DFT results

crystal & space group & case & method & E_surf [J m⁻²] \\
\hline
Hf15MoO32 (hafnium molybdenum oxide) & Cm & (10-1)-oriented surface & r²SCAN & 1.35 \\
MnAl6Si2 (manganese aluminum silicide) & P-62m & (11-21)-oriented surface & r²SCAN & 1.06 \\
Sr2Rh2Ga & C2/c & (11-1) surface & r2SCAN+rVV10 & 0.89 \\
Pt2Cu13 intermetallic & P-1 & (-211)-oriented surface & r²SCAN & 1.56 \\